An O atom (in C5MoO5; bonded to C, and to Mo of the surface; O-C 1.25 Å, O-surface Mo 2.17 Å) of reacted Mo(CO)6 (split into C5MoO5 (on Mo and O) and CO (on Mo)) on Mo(110), with half a layer of O in threefold hollows (2×1) (coverage 0.89 per nm²) was studied in r2SCAN+rVV10 (remark: other products may be lower), where its height above the topmost non-hydrogen atom of the adsorbate-free surface equals 0.9 Å.